First-principles data

According to LDA, an atomically thin sheet of monoclinic VSn2S3Se3 [Cm] (1-layer slab) (remark: doubtful) has a workfunction of 5.79 eV.
At the r2SCAN+SOC level, B substituting for Al (site 1 of 4) in TaTiAl8 [P2/m] (1 in 32) shows a near-Fermi-level density of states (DOS, window half-width ≈ 0.4 eV) of 0.477 states/eV per atom.